Computed values

When Ba2Pd6GaAs (R-3m) is calculated with OFR2 (remark: doubtful: the average over energy may be far from the value at the Fermi level itself, and can even change the other way), the density of states N(E) averaged over approximately EF ± 0.2 eV is 0.325 states/eV per atom.

When CuNi5Sb2 (I4/mmm) is calculated with r2SCAN, the density of states N(E) averaged over approximately EF ± 0.2 eV is 0.869 states/eV per atom.

When D019 SnTi3 (+1.5% uniaxial strain along [0001]) is calculated with PBEsol (remark: doubtful: the average over energy may be far from the value at the Fermi level itself, and can even change the other way), the density of states N(E) averaged over approximately EF ± 0.2 eV is 1.092 states/eV per atom.

When CoB (Pnma, No. 62) (+0.75% biaxial strain in the (100) plane) is calculated with PBEsol, the density of states N(E) averaged over approximately EF ± 0.2 eV is 0.185 states/eV per atom, the strain energy is 1.314 meV/atom and the mean in-plane stress σ∥ (positive = tensile) is 3.920 GPa.

When V3HfCN2 (Imm2, No. 44) (on the lattice of HfNb3CN2) is calculated with r2SCAN, the density of states N(E) averaged over approximately EF ± 0.2 eV is 0.698 states/eV per atom.

When Al3CoNb2 (Cmmm, No. 65) is calculated with r2SCAN, the density of states N(E) averaged over approximately EF ± 0.2 eV is 0.478 states/eV per atom, the spin polarisation in the vicinity of the Fermi level is -18.12 % and the maximum local spin moment is 1.709 Bohr magnetons.

When Ga4BN2As3 (R3m, No. 160) is calculated with MS-PBEl, the density of states N(E) averaged over approximately EF ± 0.2 eV is 0.127 states/eV per atom.

We ran WC on CdGaFe6 (P4/mmm, No. 123) (on the lattice of Fe6GaIn) and found that its density of states N(E) averaged over approximately EF ± 0.2 eV is 0.667 states/eV per atom, its spin polarisation in the vicinity of the Fermi level is -67.95 % and its maximum local spin moment is 2.616 Bohr magnetons.

We ran rev-vdW-DF2 on Pt2TaS2Se4 (P3m1, No. 156) (+2% uniaxial strain along [11-20]) and found that its density of states N(E) averaged over approximately EF ± 0.2 eV is 0.297 states/eV per atom, its strain energy is 2.887 meV/atom and its uniaxial stress (+ tensile, − compressive) is 2.183 GPa.

When Cu5NiIr2 (C2/m, No. 12) is calculated with PBEsol, the density of states N(E) averaged over approximately EF ± 0.2 eV is 0.771 states/eV per atom.

We ran HSE06 on Y2CoWO6 (R-3) (no spin) and found that its density of states N(E) averaged over approximately EF ± 0.2 eV is 0.304 states/eV per atom.

We ran rev-vdW-DF2 on Ta5ZrC4 (P3m1, No. 156) and found that its density of states N(E) averaged over approximately EF ± 0.2 eV is 0.571 states/eV per atom.